Calculated properties

With PBE0-D3(BJ)//ωB97X-D3(BJ), we obtain for the reactant complex of the gas-phase addition MoOCl4 + NH3 → Mo(NH2)(OH)Cl4 (singlet) (remark: not checked against measurements) a relative enthalpy ΔH at 298 K (isolated reactants taken as zero) of -58.6 kJ mol⁻¹.
Calculations on the aqueous conversion of [CdF2(OH)(H2O)]⁻ (distorted tetrahedral, singlet) to [CdF2(OH)]⁻ (trigonal planar, singlet) (balanced with H2O(l)) with LC-ωPBE-D3(BJ)/SMD//B3LYP-D4 with no outer waters (remark: not checked against measurements) yield a standard-state Gibbs free energy change (25 °C) of 6.8 kJ mol⁻¹.
With r²SCAN+rVV10, we obtain for the reaction [C2H3O2]* + HfCl4 → Cl* + [C2H3O2]HfCl3* at a full inhibitor layer of acetic acid (bound by AcOH + OH* → C2H3O2* + H2O; 4.1 per nm²), less one molecule per cell, on amorphous TiO2 with 4.1 OH per nm² (1.46 nm² cell) (remark: one patch of a glass that a learned potential made) a length of the reacting Hf–O bond in the transition-state structure of 2.19 Å, a length of the reacting Cl–Ti bond in the transition-state structure of 2.38 Å, a length of the reacting Hf–Cl bond in the transition-state structure of 2.99 Å and a length of the reacting O–Ti bond in the transition-state structure of 3.57 Å.
With scalar-relativistic r²SCAN, we obtain for an isolated pair of neutral Cu and Re atoms (lowest electronic state found, relative to the separate atoms) (remark: not checked against measurements) a two-body interaction energy at 0.8 Å separation of 420.2 eV and a two-body interaction energy at 0.9 Å separation of 246.9 eV.